Simulation summary

| formula | symmetry | case | lab value | method | remark | result |
|---|---|---|---|---|---|---|
| tetragonal YOF | P4/nmm | +4.5% shear strain between [110] and [001] | unstrained YOF (tetragonal, P4/nmm): refractive index 1.682 (at 589 nm, least principal value) | HLE16 | - | mean electronic relative permittivity 3.007; long-wavelength refractive index (mean over directions) 1.734 |
| PtSnS | #29 | - | - | DFT-PBEsol | doubtful | mean electronic relative permittivity 19.74; long-wavelength refractive index (mean over directions) 4.443 |
| MgZnHfO<sub>4</sub> | #8 | - | - | r²SCAN+D3(BJ)-ATM | - | mean electronic relative permittivity 3.519; long-wavelength refractive index (mean over directions) 1.876 |
| Ba<sub>3</sub>In<sub>2</sub>O<sub>6</sub> | #139 | ε<sub>biax</sub> = -1% in the (110) plane | - | r²SCAN+D3(BJ)-ATM | - | mean electronic relative permittivity 4.252; long-wavelength refractive index (mean over directions) 2.062 |
| Ag<sub>2</sub>InBS<sub>4</sub> | #82 | - | - | DFT-PBEsol | doubtful | mean electronic relative permittivity 8.212; long-wavelength refractive index (mean over directions) 2.866 |
| Al<sub>2</sub>HfO<sub>5</sub> | #15 | - | - | r²SCAN+D3(BJ)-ATM | - | mean electronic relative permittivity 3.599; long-wavelength refractive index (mean over directions) 1.897 |
| Cd<sub>3</sub>ZnTe<sub>4</sub> | #160 | - | - | DFT-r2SCAN | doubtful | mean electronic relative permittivity 7.664; long-wavelength refractive index (mean over directions) 2.768 |
| Rb<sub>2</sub>K<sub>3</sub>AgO<sub>2</sub>Te | #25 | - | - | AK13 | - | mean electronic relative permittivity 2.794; long-wavelength refractive index (mean over directions) 1.671 |
| InGaAs2O8 | C2 | - | - | DFT (LDA) | - | mean electronic relative permittivity 3.058; long-wavelength refractive index (mean over directions) 1.749 |
| Ba<sub>3</sub>SrCl<sub>4</sub>Br<sub>4</sub> | #107 | - | - | DFT-r2SCAN | - | mean electronic relative permittivity 2.938; long-wavelength refractive index (mean over directions) 1.714; birefringence (extraordinary less ordinary index) -0.007 |
| PbZnCd<sub>2</sub>Se<sub>2</sub>Te<sub>2</sub> | #8 | - | - | DFT-r2SCAN | - | mean electronic relative permittivity 8.188; long-wavelength refractive index (mean over directions) 2.861 |
| KNaO<sub>6</sub>At<sub>2</sub> | #146 | - | - | DFT-PBEsol | doubtful | mean electronic relative permittivity 6.758; long-wavelength refractive index (mean over directions) 2.599; birefringence (extraordinary less ordinary index) -0.092 |
| BeMgCd2Te3Se | Cm | - | - | DFT-r2SCAN | - | mean electronic relative permittivity 6.520; long-wavelength refractive index (mean over directions) 2.554 |
| IrAsSe | #198 | - | - | N12 | - | mean electronic relative permittivity 17.10; long-wavelength refractive index (mean over directions) 4.135; birefringence (extraordinary less ordinary index) 0.000 |
| yttrium(III) selenide | #12 | - | - | DFT-r2SCAN | - | mean electronic relative permittivity 6.276; long-wavelength refractive index (mean over directions) 2.505 |
| Al<sub>5</sub>As<sub>3</sub>Se<sub>3</sub> | #25 | - | - | DFT-PBEsol | doubtful | mean electronic relative permittivity 7.730; long-wavelength refractive index (mean over directions) 2.780 |
| Zn2Mg2SeTe3 | R3m | - | - | r²SCAN+D3(BJ) | - | mean electronic relative permittivity 6.069; long-wavelength refractive index (mean over directions) 2.463; birefringence (extraordinary less ordinary index) -0.082 |
| lead sulfide | #11 | at 1.5 GPa | PbS (Fm-3m) at ambient pressure: electronic permittivity 17.2 (298 K), refractive index 4.1 (bulk) | DFT-PBEsol | doubtful | mean electronic relative permittivity 12.91; long-wavelength refractive index (mean over directions) 3.594 |
| MgZn<sub>3</sub>Si<sub>4</sub>As<sub>8</sub> | #1 | - | - | DFT-r2SCAN | - | mean electronic relative permittivity 10.19; long-wavelength refractive index (mean over directions) 3.192 |
| ScGe<sub>2</sub>SbS<sub>5</sub> | #8 | - | - | DFT-PBEsol | doubtful | mean electronic relative permittivity 19.65; long-wavelength refractive index (mean over directions) 4.433 |
| RaSnCl<sub>6</sub> | #148 | - | - | DFT-r2SCAN | - | mean electronic relative permittivity 3.323; long-wavelength refractive index (mean over directions) 1.823; birefringence (extraordinary less ordinary index) 0.072 |
| Si<sub>2</sub>GeO<sub>6</sub> | #8 | - | - | DFT-r2SCAN | - | mean electronic relative permittivity 3.366; long-wavelength refractive index (mean over directions) 1.835 |
| K<sub>3</sub>CuAg<sub>2</sub>C<sub>6</sub> | #12 | - | - | DFT-r2SCAN | - | mean electronic relative permittivity 3.427; long-wavelength refractive index (mean over directions) 1.851 |
| TaNb<sub>3</sub>Co<sub>4</sub>Ge<sub>4</sub> | #215 | - | - | DFT-r2SCAN | - | mean electronic relative permittivity 19.85; long-wavelength refractive index (mean over directions) 4.456; birefringence (extraordinary less ordinary index) 0.000 |
| NaLiNb<sub>2</sub>O<sub>6</sub> | #146 | - | - | AM05 | - | mean electronic relative permittivity 4.194; long-wavelength refractive index (mean over directions) 2.048; birefringence (extraordinary less ordinary index) -0.426 |
| CdSrO2 | Pnma, No. 62 | - | - | DFT-r2SCAN | doubtful | mean electronic relative permittivity 4.491; long-wavelength refractive index (mean over directions) 2.119 |
| Al<sub>3</sub>P<sub>2</sub>As | #119 | - | - | HLE16 | - | mean electronic relative permittivity 6.973; long-wavelength refractive index (mean over directions) 2.641 |
| CdHgS<sub>2</sub> | #26 | - | - | DFT-r2SCAN | doubtful | mean electronic relative permittivity 7.076; long-wavelength refractive index (mean over directions) 2.660 |
| RaO<sub>2</sub> | #12 | - | - | DFT-r2SCAN | - | mean electronic relative permittivity 3.342; long-wavelength refractive index (mean over directions) 1.828 |
| MgHgSi<sub>2</sub>As<sub>4</sub> | #82 | - | - | DFT-PBEsol | doubtful | mean electronic relative permittivity 13.85; long-wavelength refractive index (mean over directions) 3.721 |
| Cs2Ge2TeSeS4 | P1, No. 1 | - | - | DFT-PBEsol | - | mean electronic relative permittivity 5.474; long-wavelength refractive index (mean over directions) 2.340 |
| CaMgTl<sub>2</sub>Br<sub>5</sub>Cl | #1 | - | - | DFT-PBEsol | - | mean electronic relative permittivity 4.019; long-wavelength refractive index (mean over directions) 2.005 |